compound; case; functional; Si-Si bond length of the newly formed bond in the product [Å]; new Si-H bond length in the product [Å]
hydrogen-covered silicon (001)-2×1 surface containing nonrebonded SB steps; reaction SiH2(g) + H* → SiH3* (insertion in a surface bond) at a surface Si atom at a step's edge, surface supercell of 4.73 nm²; r2SCAN+rVV10; 2.35; 1.48